First-principles data

Crystal  System  Theory  Remark  Energy released on binding a free S atom, with the Fermi level at the conduction-band minimum of amorphous InGaZnO<sub>4</sub> [eV]
V_O with added S near the a-Al<sub>2</sub>O<sub>3</sub>/a-InGaZnO<sub>4</sub> interface  6.4 Å from interface 1 on the amorphous InGaZnO<sub>4</sub> side  r2SCAN meta-GGA  one site in one model; the defect moves or rebonds away from this site; a lower structure may be missing; not checked against measurements  2.25